DFT results

Task: estimate the HSE06-D3(BJ)//r2SCAN+rVV10 with a ωB97M-V cluster correction result for the etch step (*O)TiF3 + HF(g) → *OH + TiF4(g) (HF breaking the last Ti-O back bond; once the site has reacted with 2 HF; Ti in place of the reacting Si atom; the site also has a dative bond to *OH) on α-cristobalite SiO2(101) surface with 4.9 single silanols/nm² (lateral cell size: 1.63 nm²) (remark: not checked against measurements; a better way to the gas may need less).
Answer: desorption energy of the gaseous product 0.66 eV

Task: estimate the RPBE//r2SCAN+rVV10 result for the reaction H* + H* → H2(g) (recombinative desorption; both atoms leave one Ge atom) with both atoms from the first of two neighbouring top atoms that aren't dimerised (GeH-H and GeH-H) on Ge(001)-(2×1):H at an in-plane strain of −1.5% (2.48 nm² simulation cell) (remark: not checked against measurements; includes a rearrangement after desorption).
Answer: desorption energy of the gaseous product -0.42 eV

Q: What does rev-vdW-DF2//r2SCAN+rVV10 give for the etch step *Ru + *Cl → RuCl(g) (the Ru is an adatom, and takes Cl from the terrace) on Ru(0001) with a terrace Cl coverage of 1.0 nm⁻² (in-plane supercell area: 1.01 nm2) (remark: not checked against measurements; a structure isn't fully relaxed; its electronic state is in doubt; the open-shell product is less sure)?
A: The desorption energy of the gaseous product is 5.53 eV.

Task: estimate the rev-vdW-DF2//r2SCAN+rVV10 result for the etch step *WCl4 + *Cl → WCl5(g) (the W is an adatom, and takes Cl from the terrace) on W(110) with a terrace Cl coverage of 0.9 nm⁻² (in-plane supercell area: 1.13 nm2) (remark: not checked against measurements; its electronic state is in doubt; the open-shell product is less sure).
Answer: desorption energy of the gaseous product (from its lowest adsorbed form found) 5.65 eV